Task: estimate the r2SCANh result for CuErO2 in R-3m (remark: without LO-TO splitting).
Answer: highest phonon wavenumber at q = 0 (without LO–TO splitting) 695 cm^-1

Task: estimate the r2SCANh result for Ag2GeHgSSe3 in P1 (remark: without LO-TO splitting).
Answer: highest phonon wavenumber at q = 0 (without LO–TO splitting) 362 cm^-1